Computed values

Task: estimate the LAK on r2SCAN geometries result for an O atom (bonded to 1 In, 1 Ga and 1 Zn; 2.65 Å from the defect) at an O vacancy (charge 0; the missing O was bonded to 1 In and 2 Ga; nearest metals Ga at 1.5 Å, In at 1.7 Å, Ga at 2.5 Å, Zn at 3.3 Å and In at 3.4 Å) in amorphous InGaZnO4 of low density (5.53 g/cm³) (remark: such values missed their lab check; a learned potential made the glass).
Answer: quadrupole coupling C_Q of ¹⁷O 4.48 MHz

Q: What does LAK on r2SCAN geometries give for an O atom (bonded to 3 In and 1 Zn; 2.80 Å from the defect) at an O vacancy (charge 0; the missing O was bonded to 3 In and 1 Zn; nearest metals In at 1.7 Å, In at 1.8 Å, In at 2.7 Å, Zn at 2.7 Å and In at 3.6 Å) in amorphous 5:1:3 indium-gallium-zinc oxide (remark: such values missed their lab check; a learned potential made the glass)?
A: The quadrupole coupling C_Q of ¹⁷O is 2.40 MHz.